| Crystal | System | Method | Remark | Average Bader charge per Ti atom in the interlayer [e] | Average Bader charge per N atom in the interlayer [e] |
|---|---|---|---|---|---|
| the C11b WSi2(110) / about 10 Å of melt-quenched TiN / C11b WSi2(110) junction | the lowest in energy of 3 small samples, listed from the bottom up, close-packed rows parallel | DFT (r2SCAN) | a learned potential made the glass | 1.73 | -1.68 |